Simulation summary

compound, space group, case, method, calculated band gap [eV]
ZnV, "P4/nmm, tetragonal", -, r2SCAN, 0.00
AlGe₂Se, "P3̄m1, trigonal", -, HSE06, 0.94
AuNa₂KO₂, "C2/c, monoclinic", -, r2SCAN, 2.04
AlTe, C2/m, -, HSE06, 2.16
ThCeO₄, "R3̄m, rhombohedral", -, HSE06, 3.52
TcSn₃Zr₁₂O₃₂, "Fmm2, orthorhombic", -, HSE06, 3.48
AgTlI₂, "I4/mcm, tetragonal", -, r2SCAN+rVV10, 1.76
ThCu₂Cs₂S₄, "C2/m, monoclinic", -, HSE06, 2.10
VCuTl₂Se₄, "Fddd, orthorhombic", -, DD-r2SCANH with spin-orbit coupling, 1.64
GaMg₁₁Se₈S₄, "P1, triclinic", -, HSEsol, 1.56
Sc₃₂N₃₁, "Pm3̄m, cubic", NM calculation, r2SCAN, 0.00
Mg₁₀C₉N₁₈BrCl, "P2/m, monoclinic", -, HSE06, 3.88